{"formula": "CH4 adsorbed on bare α-MoO3(010)", "case": "coverage 0.77 per nm², intact", "xc": "rev-vdW-DF2//r2SCAN+rVV10", "binding energy to the surface (negative if bound) [eV]": -0.08}
{"formula": "non-crystalline In–Ga–Zn oxide with [In]:[Ga]:[Zn] = 3:1:1", "case": "In atom (neighbours O at 2.02, 2.07, 2.10 and 2.10 Å; nearest metal Ga at 3.13 Å; 2.7 Å from the defect) at an O vacancy (charge +2; the missing O was bonded to 3 In; nearest metals In at 2.6 Å, In at 2.6 Å, In at 2.7 Å, In at 3.1 Å and In at 3.5 Å)", "xc": "r2SCAN ΔSCF", "remark": "not checked against measurements; a learned potential made the glass; without the cell's charged background, about 0.2 eV higher per unit of positive charge", "EB(In 3d) − ⟨EB(In 3d, defect-free film)⟩ [eV]": 0.71}
{"formula": "HfO2 in non-crystalline form", "case": "reaction Hf-O + NH3 → Hf-NH2 + H-O of one molecule with one Hf-O bond, at one 2.2 Å bond picked as typical, with the attacked Hf bonded to 6 O, and the leaving O to 4 Hf at angles of 99°, 102° and 105° to the bond", "xc": "transition-state theory on r2SCAN+rVV10", "remark": "not checked against measurements; a learned potential made the glass; other bonds change too; includes the molecule's move from another atom, where it may react more easily; the attacked bond doesn't fully break; no tunnelling or back reaction", "log10 of the pre-exponential factor in s⁻¹ at 25 °C, including the zero-point contribution": 14.9, "log10 of the pre-exponential factor in s⁻¹ at 400 °C, including the zero-point contribution": 13.8, "log10 of the pre-exponential factor in s⁻¹ at 900 °C, including the zero-point contribution": 13.5}
{"formula": "aqueous-phase reaction of H3PO4, aided by H3O⁺, with the silicon nitride model compound Si(NHSiH3)2F-NHSiH3 to break the Si–N bond", "case": "3 further explicit waters, etchant at 1 mol/L, its parts already together, associative path", "xc": "ωB97M-V/SMD//B3LYP-D4", "remark": "this method missed its lab check; the change with temperature is unreliable; ωB97M-V's Si-N barriers are far below those from measured etch rates", "free energy of activation ΔG_act (80 °C, max. rise from reactants or any prior minimum) [kJ/mol]": 31.0, "log10 of the Eyring rate constant per bond (s⁻¹) at 80 °C and 1 M preassociated etchant": 8.3, "free energy of activation ΔG_act (160 °C, max. rise from reactants or any prior minimum) [kJ/mol]": 46.0, "log10 of the Eyring rate constant per bond (s⁻¹) at 160 °C and 1 M preassociated etchant": 7.4}
{"formula": "aqueous [Cu(C4H13N3)(H2O)2]²⁺", "case": "square pyramidal, doublet, ligand bound by 3 amine N; ligand, in any protonation state: diethylenetriamine", "xc": "B3LYP-D4/C-PCM with 12 explicit outer waters", "mean length of the Cu–N bonds to the ligand's amine donors [Å]": 2.037, "mean bond length ⟨Cu–Ow⟩ [Å]": 2.166, "number of H-bonds donated by the solute to the outer waters": 7, "number of solute–outer water hydrogen bonds with the solute as acceptor": 2}
{"formula": "gas-phase reaction GeCl2(OH2) → GeCl2 + H2O", "xc": "a collision-limit estimate on r2SCAN-D4//PBE0-D3(BJ)", "remark": "not checked against measurements", "common logarithm of an upper bound on the high-pressure-limit rate constant in s⁻¹ at 200 °C": 10.5, "common logarithm of an upper bound on the high-pressure-limit rate constant in s⁻¹ at 300 °C": 11.6, "common logarithm of an upper bound on the high-pressure-limit rate constant in s⁻¹ at 400 °C": 12.3}
{"formula": "clean NiAl(110) surface", "case": "surface Al atom (bonded to 6 Ni and 2 Al, and to N of the adsorbate; 0.2 Å above the adsorbate-free surface's top heavy atom; one of 2 alike) beside reacted SiH(NMe2)3 (split into C6H18N3Si (on Al and Ni) and H (on Ni)), coverage 1.08 per nm²", "xc": "r2SCAN+rVV10", "remark": "other products may be lower", "minimum bond distance r_min(Al–Ni) [Å]": 2.50, "max. Al-Ni bond distance [Å]": 2.72, "shortest Al-Al bond distance [Å]": 2.88, "max. Al-Al bond distance [Å]": 2.94, "Al–N bond length to the adsorbate [Å]": 2.14}
{"formula": "the reaction OH* → H* + O* on Ru/Si-terminated CsCl-type RuSi(110)", "xc": "r2SCAN+rVV10//rev-vdW-DF2", "remark": "the same calculation in rev-vdW-DF2 missed its lab check", "energy barrier for the surface reaction from the adsorbed initial state [eV]": 1.14}